At the r²SCAN level, germanium antimonide (No. 225) shows a solar absorptance αs (flat surface) of 9 %, a negative of the ratio of the real to the imaginary part of the permittivity at 633 nm of 3.13, an optical reflectance for 633 nm light of 91 % and a luminous transmittance in daylight (10 nm film) of 15 %.
According to r²SCAN, LiPt2Ti (No. 225) has a solar absorptance αs (flat surface) of 38 %, a negative of the ratio of the real to the imaginary part of the permittivity at 350 nm of 0.00, an optical reflectance for 350 nm light of 41 %, a luminous transmittance in daylight (10 nm film) of 29 %, an absolute reflectance anisotropy between polarizations at 350 nm of 0 points and a second-highest principal plasma energy divided by the highest of 1.
At the r2SCAN+rVV10 level, AsTeZr (No. 129) shows a solar absorptance αs (flat surface) of 48 %, a negative of the ratio of the real to the imaginary part of the permittivity at 633 nm of 0.00 and an optical reflectance for 633 nm light of 51 %.
At the r²SCAN level, BaSn4Tl (No. 191) shows a solar absorptance αs (flat surface) of 31 %, a negative of the ratio of the real to the imaginary part of the permittivity at 800 nm of 0.71, an optical reflectance for 800 nm light of 67 %, a luminous transmittance in daylight (10 nm film) of 20 % and an absolute reflectance anisotropy between polarizations at 800 nm of 38 points.
According to r²SCAN, BaIn2 (Imma) has a solar absorptance αs (flat surface) of 42 %, a negative of the ratio of the real to the imaginary part of the permittivity at 633 nm of 0.00, an optical reflectance for 633 nm light of 59 %, a luminous transmittance in daylight (10 nm film) of 16 % and an absolute reflectance anisotropy between polarizations at 633 nm of 2 points.
According to r²SCAN, B3CoV (No. 63) has a solar absorptance αs (flat surface) of 43 %, a negative of the ratio of the real to the imaginary part of the permittivity at 450 nm of 0.02, an optical reflectance for 450 nm light of 53 % and an absolute reflectance anisotropy between polarizations at 450 nm of 7 points.
According to r2SCAN+rVV10, BaBi3 (No. 221) has a solar absorptance αs (flat surface) of 25 %, a negative of the ratio of the real to the imaginary part of the permittivity at 555 nm of 1.14, an optical reflectance for 555 nm light of 72 %, a luminous transmittance in daylight (10 nm film) of 28 %, an absolute reflectance anisotropy between polarizations at 555 nm of 0 points and a second-highest principal plasma energy divided by the highest of 1.
At the r²SCAN level, Pd2AuBi (Fm-3m) shows a solar absorptance αs (flat surface) of 39 %, a negative of the ratio of the real to the imaginary part of the permittivity at 633 nm of 0.00, an optical reflectance for 633 nm light of 54 % and a luminous transmittance in daylight (10 nm film) of 23 %.
At the r2SCAN+rVV10 level, PdSe6Ta2 (No. 12) shows a solar absorptance αs (flat surface) of 63 %, a negative of the ratio of the real to the imaginary part of the permittivity at 633 nm of 0.00, an optical reflectance for 633 nm light of 36 %, a luminous transmittance in daylight (10 nm film) of 38 %, an absolute reflectance anisotropy between polarizations at 633 nm of 12 points and an average interband ε2 from 800 to 2500 nm of 6.8.
At the r2SCAN+rVV10 level, InSb3Te2 (No. 164) shows a solar absorptance αs (flat surface) of 18 %, a negative of the ratio of the real to the imaginary part of the permittivity at 633 nm of 1.11, an optical reflectance for 633 nm light of 81 %, a luminous transmittance in daylight (10 nm film) of 14 %, an absolute reflectance anisotropy between polarizations at 633 nm of 1 points and an average interband ε2 from 800 to 2500 nm of 113.9.
According to r²SCAN, Ba2Ge2Mg (No. 127) has a solar absorptance αs (flat surface) of 57 %, a negative of the ratio of the real to the imaginary part of the permittivity at 555 nm of 0.00, an optical reflectance for 555 nm light of 43 %, a luminous transmittance in daylight (10 nm film) of 29 %, an absolute reflectance anisotropy between polarizations at 555 nm of 9 points and a second-highest principal plasma energy divided by the highest of 1.
At the r2SCAN+rVV10 level, Pd2Cu2Cd3Sn (R-3m) shows a solar absorptance αs (flat surface) of 27 % and a negative of the ratio of the real to the imaginary part of the permittivity at 800 nm of 3.36.
At the r²SCAN level, NbPZr (No. 62) shows a solar absorptance αs (flat surface) of 44 %, a negative of the ratio of the real to the imaginary part of the permittivity at 633 nm of 0.00 and an optical reflectance for 633 nm light of 55 %.
At the r²SCAN level, AsPdS (No. 29) shows a solar absorptance αs (flat surface) of 50 % and a luminous transmittance in daylight (200 nm film) of 0.0 %.
According to r2SCAN+rVV10, ReZr (No. 221) has a solar absorptance αs (flat surface) of 35 %, a negative of the ratio of the real to the imaginary part of the permittivity at 633 nm of 0.00, an optical reflectance for 633 nm light of 36 %, a luminous transmittance in daylight (10 nm film) of 34 %, an absolute reflectance anisotropy between polarizations at 633 nm of 0 points and an average interband ε2 from 800 to 2500 nm of 23.5.
According to r²SCAN, ScSn (No. 141) has a solar absorptance αs (flat surface) of 46 %, a negative of the ratio of the real to the imaginary part of the permittivity at 633 nm of 0.00, an optical reflectance for 633 nm light of 53 %, a luminous transmittance in daylight (10 nm film) of 18 %, an absolute reflectance anisotropy between polarizations at 633 nm of 15 points and a second-highest principal plasma energy divided by the highest of 1.